## thermal (plasma-free) ALD of Ru on Ru(0001), Ru3(CO)12 + H2 chemistry, doses: 10 Pa for 2 s then 100 Pa for 10 s, with 5 s purges
a mean-field microkinetic model on r²SCAN+rVV10//rev-vdW-DF2 (worse than guessing on published processes) results
remark: this model missed its lab check; the model has no sink for the precursor's carbon, so any that stays limits growth; no growth of Ru; that may be false, as this functional puts deposition too far uphill
net Ru growth per cycle (100 °C): 0.15 atoms/nm²